First-principles data

Tb4HfAl15 in R-3m / r2SCAN meta-GGA / average interband contribution to Im(ε) in the 800–2500 nm range 45
TmAlGe in Cmcm / r2SCAN meta-GGA / average interband contribution to Im(ε) in the 800–2500 nm range 24